{"formula": "Ca2Mg2SeS3", "sg": "P2/c", "xc": "HSE06", "calculated E_g [eV]": 3.55}
{"formula": "Mg7Hg8TcSe8S8", "sg": "R3m", "xc": "HSE06", "calculated E_g [eV]": 1.18}